DFT results

HSE06 predicts that the point defect V$_{Se}^{0}$ in SrCaSSe (space group R3m, No. 160) (28-atom supercell, elemental reference states) has a formation energy E$_{f}$ of 4.9 eV. HSE06 predicts that the point defect V$_{Ba}^{0}$ in Ba$_{2}$Au$_{5}$Ge$_{3}$ (space group P$\bar{4}$m2, No. 115) (30-atom supercell, elemental reference states) (remark: doubtful: it includes the strain energy of another functional's geometry) has a formation energy E$_{f}$ of 3.8 eV. r2SCAN+SOC predicts that the point defect Cu$_{Hf}^{0}$ (14-fold site) in Hf$_{4}$CuZn$_{3}$ (space group P4/mmm, No. 123) (32-atom supercell, elemental reference states) (remark: doubtful: it includes the strain energy of another functional's geometry) has a formation energy E$_{f}$ of 0.7 eV. rVV10 gives the point defect V$_{Te}^{0}$ in Hf$_{3}$S$_{2}$SeTe$_{3}$ (space group P31m, No. 157) (27-atom supercell, elemental reference states) a formation energy E$_{f}$ of 2.5 eV.